DD-PBE0 run on N on O's site in amorphous InGaZnO4 of low density (5.53 g/cm³), at an O site originally bonded to Zn at 1.96 Å, In at 2.05 Å, In at 2.07 Å (remark: a learned potential made the glass; not checked against measurements, and a related check on crystals missed; one site in one model) finished: reaction energy of filling the O vacancy (negative if favourable) (from ½N2, charge 0 when empty and -1 when filled, Fermi level at the conduction band minimum) = 0.06 eV, reaction energy of filling the O vacancy (negative if favourable) (from ½N2, charge +2 when empty and -1 when filled, Fermi level at the conduction band minimum) = -1.82 eV